Calculated properties

With ωB97M-V/C-PCM//B3LYP-D4, we obtain for the aqueous cleavage of the Si-O bond of SiF3-OSi(OH)F2 (a cluster model of SiO2) by F⁻ (3 further explicit waters, etchant at 1 mol/L, associative path) (remark: this method missed its lab check) a Δ‡G at 25 °C (greatest increase from the reactants or any preceding local minimum) of 44.4 kJ/mol and a log10 of the Eyring rate constant per bond (s⁻¹) at 25 °C and 1 M etchant of 5.0. With ωB97M-V/C-PCM//B3LYP-D4, we obtain for the SiON wet-etch step in which OH⁻ cleaves the Si-N bond of the model cluster Si(OSiH₃)(NH₂)₂-NHSiH₃ in water (3 further explicit waters, etchant at 1 mol/L, an alternative to the lowest path found, associative path) (remark: this method missed its lab check; ωB97M-V's Si-N barriers are far below those from measured etch rates) a Δ‡G at 25 °C (greatest increase from the reactants or any preceding local minimum) of 55.0 kJ/mol. Calculations on HF attack on a Ge(GeH₃)(SiH₃)(OH)-SiH₃ cluster representing SiGe with Ge–Si bond rupture in aqueous medium (3 further explicit waters, etchant at 1 mol/L, an alternative to the lowest path found, direct path with no adduct) with LC-ωPBE-D3(BJ)/SMD//B3LYP-D4 (remark: this method missed its lab check; ωB97M-V's barriers for Ge and SiGe are far above those from measured etch rates) yield a Δ‡G at 25 °C (greatest increase from the reactants or any preceding local minimum) of 173.9 kJ/mol. Calculations on the aqueous oxidation of the Si-Si bond of Si(SiH3)3-SiH3 (a cluster model of silicon) by HO2⁻ (3 further explicit waters, etchant at 1 mol/L, multistep oxidation) with ωB97M-V/SMD//B3LYP-D4 (remark: this method missed its lab check) yield a Δ‡G at 25 °C (greatest increase from the reactants or any preceding local minimum) of 37.3 kJ/mol, a log10 of the Eyring rate constant per bond (s⁻¹) at 25 °C and 1 M etchant of 6.3 and a log10 k_Eyring (second order, per bond, k in L mol⁻¹ s⁻¹, dilute limit, 25 °C) of 6.3.